Ru(CO)2 adsorbed on the Ru (0001) facet by optB88-vdW//rev-vdW-DF2 (remark: the same calculation in rev-vdW-DF2 missed its lab check) → formation energy ΔEf with respect to solid ruthenium and gaseous CH4, H2O and H2 2.70 eV
Cl interstitial in amorphous InGaZnO4, at a site where it rests at charge -1 as a chloride ion, with Cl bonded to In at 2.57 Å, In at 2.71 Å, In at 2.99 Å, Fermi level at the conduction band minimum, against ½Cl2 by HSE06 (relaxed in HSE06) (remark: a learned potential made the glass; not checked against measurements; one site in one model) → E^f (q = -1) -1.07 eV
SiH2OH adsorbed on Mo(321) by r2SCAN+rVV10//rev-vdW-DF2 (remark: the same calculation in rev-vdW-DF2 missed its lab check) → energy of formation from H2O(g), SiH4(g) and H2(g) -3.64 eV